First-principles data

Crystal; Symmetry; Case; Theory; Result
orthorhombic Hf2GeO6; Immm; -; MACE-MPA-0 (machine-learned potential); lowest optical phonon at the zone centre (negative if imaginary) -221.4 cm⁻¹
trigonal Sr2CaO3; P-3m1; -; rigid-ion Morse (force field); lowest optical phonon at the zone centre (negative if imaginary) 110.4 cm⁻¹
CuAu-ordered Ga2PAs; P-4m2; -; SevenNet-0 (machine-learned potential); lowest optical phonon at the zone centre (negative if imaginary) 97.69 cm⁻¹
orthorhombic ordered AlP0.25As0.75; Pmm2; -; DFT-PBE; "lowest optical phonon at the zone centre (negative if imaginary) 87.22 cm⁻¹; mean electronic relative permittivity 9.200; long-wavelength refractive index (mean over directions) 3.033"
monoclinic ordered Sn0.5Si0.5O2; P2_1; -; SevenNet-0 (machine-learned potential); lowest optical phonon at the zone centre (negative if imaginary) 80.80 cm⁻¹
3C-SiC; F-43m; +1% biaxial strain in the (001) plane; Tersoff (force field); lowest optical phonon at the zone centre (negative if imaginary) 953.3 cm⁻¹
hexagonal ordered Hf0.5Zr0.5N; P-6m2; uniaxial [0001] strain of +2.4%; DFT-PBE; lowest optical phonon at the zone centre (negative if imaginary) 149.6 cm⁻¹
MgZnSi2Sb4; I-4; -; MACE-MPA-0 (machine-learned potential); lowest optical phonon at the zone centre (negative if imaginary) 45.60 cm⁻¹
rhombohedral HfNbCSi; R3m; -; PET-MAD-S 1.6 (machine-learned potential); lowest optical phonon at the zone centre (negative if imaginary) 144.7 cm⁻¹
cubic LiRuZn2; Fm-3m; -; PET-OMAD-S (machine-learned potential); lowest optical phonon at the zone centre (negative if imaginary) 176.4 cm⁻¹
hexagonal NaYPd10; P6/mmm; -; SevenNet-l3i5 (machine-learned potential); lowest optical phonon at the zone centre (negative if imaginary) -28.21 cm⁻¹
tetragonal AgCl (silver chloride); I4_1/amd; -; DFT-PBEsol; lowest optical phonon at the zone centre (negative if imaginary) 19.43 cm⁻¹
trigonal YAlN2; P3m1; -; PET-OMat-S+D3(BJ) (machine-learned potential); lowest optical phonon at the zone centre (negative if imaginary) 36.89 cm⁻¹
Si3C; P-4m2; -; DFT-PBEsol; lowest optical phonon at the zone centre (negative if imaginary) 178.9 cm⁻¹
hexagonal YAgO2; P6_3/mmc; +1.2% (0001) biaxial strain; DFT-PBE; "lowest optical phonon at the zone centre (negative if imaginary) 31.08 cm⁻¹; mean electronic relative permittivity 4.882; long-wavelength refractive index (mean over directions) 2.209; birefringence (extraordinary less ordinary index) -0.052"
tetragonal MoNbN2; P4/mmm; -; DFT-PBEsol; lowest optical phonon at the zone centre (negative if imaginary) -337.9 cm⁻¹